With TASK, we obtain for an As vacancy near the Al2O3/cation-terminated In0.5Ga0.5As(001) interface (IF 1, upper cation-terminated (001) In0.5Ga0.5As face against Al2O3, depth 7.9 Å in In0.5Ga0.5As, NN: 2 Ga, 2 In) (remark: one site in one model; one charge is only metastable; not converged with the cell's size; the same calculation in HSE06 missed its lab check) a defect transition level (-1/-2) above E_V of In0.5Ga0.5As of 1.06 eV.